Calculated properties

We ran HISS on Ca3Ag6Sn5Si (Fmm2, #42) (remark: doubtful: it includes the strain energy of another functional's geometry) and found that its mixing energy relative to CaAg2Si2 and CaAg2Sn2 in the I4/mmm structure is 12.54 meV/atom.